C54 titanium digermanide, r2SCAN-relaxed structure, a < b < c by LAK + Boltzmann transport with a constant mean free path (remark: not checked against measurements) → relative resistivity change in a transverse magnetic field (orbital effect, averaged over three axes, B times mean free path of 100 T nm) 0.72 %, relative resistivity change in a transverse magnetic field (orbital effect, averaged over three axes, B times mean free path of 1000 T nm) 27 %, relative resistivity change from orbital motion in a longitudinal magnetic field, averaged over three axes at Bℓ = 100 T nm 0.33 %, relative resistivity change from orbital motion in a longitudinal magnetic field, averaged over three axes at Bℓ = 1000 T nm 11 %
dissociative electron attachment to gas-phase SiF3(NH3) giving SiF2(NH3)⁻ (a weakly bound complex of fragments) + F by ωB97M-V//ωB97X-D3(BJ) (remark: not checked against measurements) → thermodynamic energy threshold E_thr at 0 K 4.28 eV